Computed values

heavily selenium-doped GaAlAs₂ (P-4m2) with 6.25% arsenic-site substitution (1.4×10²¹ cm⁻³), ordered alloy phase, periodic dopants in the neutral charge state, undoped r2SCAN lattice vectors, spin-orbit effects omitted / LAK on r2SCAN geometries (remark: not checked against measurements) / energy of the zone-centre electron valley measured from the conduction-band edge, without doping: 0.142 eV / Gamma-valley energy shift with respect to the CB edge due to doping: -0.071 eV / energy of the conduction-band valley at fractional position 0.94 along the Γ→M line relative to the conduction-band minimum, undoped host: 0.247 eV / change on doping in the energy of the conduction valley at 0.94 of the way from Γ to M relative to the band edge: 0.040 eV
Be-doped Ge (Fd-3m, 3.12 at.% substitutional Be, 1.4×10²¹ cm⁻³), regularly spaced neutral dopants, constrained to the pristine r2SCAN cell, no SO coupling, CBM assigned to the L point / TASK on r2SCAN geometries (remark: not checked against measurements) / energy of the zone-centre electron valley measured from the conduction-band edge, without doping: -0.077 eV / Gamma-valley energy shift with respect to the CB edge due to doping: 0.106 eV / E_c(0.81 ΓX) − E_CBM in the undoped host: 0.439 eV / change from undoped to doped in the band-edge-referenced energy of the conduction valley 0.81 of the way from the zone centre to X: -0.064 eV
GaAlAs₂ (P-4m2) doped with magnesium to 6.8×10²⁰ cm⁻³ (6.25% of the aluminum sites), ordered alloy phase, periodic dopants in the neutral charge state, undoped r2SCAN lattice vectors, spin-orbit effects omitted / HSE06 on r2SCAN geometries (remark: not checked against measurements) / energy of the zone-centre electron valley measured from the conduction-band edge, without doping: 0.051 eV / Gamma-valley energy shift with respect to the CB edge due to doping: -0.001 eV / energy of the conduction-band valley at fractional position 0.94 along the Γ→M line relative to the conduction-band minimum, undoped host: 0.254 eV / change on doping in the energy of the conduction valley at 0.94 of the way from Γ to M relative to the band edge: 0.017 eV
heavily beryllium-doped GaAlAs₂ (P-4m2) with 12.5% gallium-site substitution (1.4×10²¹ cm⁻³), ordered alloy phase, periodic dopants in the neutral charge state, undoped r2SCAN lattice vectors, spin-orbit effects omitted / DFT-r2SCAN (remark: not checked against measurements) / energy of the zone-centre electron valley measured from the conduction-band edge, without doping: 0.074 eV / Gamma-valley energy shift with respect to the CB edge due to doping: -0.014 eV / energy of the conduction-band valley at fractional position 0.94 along the Γ→M line relative to the conduction-band minimum, undoped host: 0.303 eV / change on doping in the energy of the conduction valley at 0.94 of the way from Γ to M relative to the band edge: -0.050 eV